At the B2GP-PLYP-D3(BJ)//ωB97X-D3(BJ) level, the gas-phase dissociative ionization e⁻ + PGMEA → CH3OCH2C(CH3)OC(O)CH3⁺ + H + 2 e⁻ (parent molecule: 1-methoxy-2-propyl acetate) (remark: this method's mean absolute error is over its lab check's limit) shows a thermochemical threshold at 0 K of 10.23 eV.